First-principles data

- magnesium nickel telluride MgNiTe$_{2}$ (No. 115): GGA-PBEsol formation energy -0.3 eV per atom
- nickel silver indium antimonide Ni$_{2}$AgInSb (No. 156): MACE-MPA-0 (machine-learned potential) formation energy -0.1 eV per atom
- manganese zinc telluride MnZnTe$_{2}$ (No. 160): PET-OMat-S (machine-learned potential) (remark: not the ground state) formation energy -0.3 eV per atom
- tin germanide Sn$_{7}$Ge (No. 8): MACE-MPA-0 (machine-learned potential) formation energy 0.0 eV per atom
- Mo2Co (Fm-3m): GGA-PBEsol formation energy 0.7 eV per atom
- Bi$_{6}$Se$_{2}$Te$_{7}$ (No. 12): PET-OMat-S+D3(BJ) (machine-learned potential) formation energy -0.3 eV per atom
- Mn-Co-Pt compound MnCoPt$_{2}$ (No. 47): PET-OMat-S (machine-learned potential) formation energy -0.2 eV per atom
- GeZr$_{2}$O$_{6}$ (No. 21): GGA-PBE formation energy -2.7 eV per atom
- zinc metasilicate ilmenite: r²SCAN formation energy -2.4 eV per atom; vs measured: ZnSiO3 (phase not stated): formation enthalpy = -1260 kJ/mol (298 K)
- HfTi$_{3}$Ge$_{4}$Si$_{4}$ (No. 5): r²SCAN formation energy -0.4 eV per atom
- lanthanum scandium mercury carbide La$_{3}$Sc$_{3}$Hg$_{2}$C$_{2}$ (No. 115): PET-MAD-S 1.6 (machine-learned potential) formation energy -0.4 eV per atom
- barium strontium niobium oxide BaSrNb$_{2}$O$_{6}$ (No. 225): SevenNet-l3i5 (machine-learned potential) formation energy -2.8 eV per atom
- CdZnSi$_{2}$S$_{6}$ (No. 146): GGA-PBEsol formation energy -0.6 eV per atom
- PbSc$_{2}$B$_{2}$O$_{7}$ (No. 155): GGA-PBE formation energy -2.6 eV per atom
- yttrium aluminum nitride YAlN$_{2}$ (No. 123): GGA-PBEsol formation energy -1.2 eV per atom
- silicon dioxide (SiO$_{2}$) (No. 180): GGA-PBEsol formation energy -2.9 eV per atom; vs measured: SiO2 (alpha, P3121): formation enthalpy = -910.94 kJ/mol (298 K)